Within DFT-r2SCAN, YAgAs in P6$_{3}$/mmc is found to have a density of states within about 0.2 eV of the Fermi level of 0.568 states/eV per atom.
Within BEEF-vdW, Sc$_{2}$TeS in R3m ((11$\bar{2}$0) plane strained biaxially by +2%) (remark: doubtful: the average over energy may be far from the value at the Fermi level itself, and can even change the other way) is found to have a density of states within about 0.2 eV of the Fermi level of 0.266 states/eV per atom.
Hf$_{3}$S$_{3}$Se$_{2}$Te in P3m1 ((0001) plane strained biaxially by +0.75%) was studied in r²SCAN+D3(BJ), where its density of states within about 0.2 eV of the Fermi level equals 0.141 states/eV per atom, its energy relative to the unstrained cell equals 1.298 meV/atom and its mean in-plane stress, positive in tension equals 1.094 GPa.
Within DFT-HSE06, Mg$_{3}$Zn$_{2}$Cu in Cmmm (cell parameters taken from Mg$_{3}$Au$_{2}$Cu) is found to have a density of states within about 0.2 eV of the Fermi level of 0.291 states/eV per atom.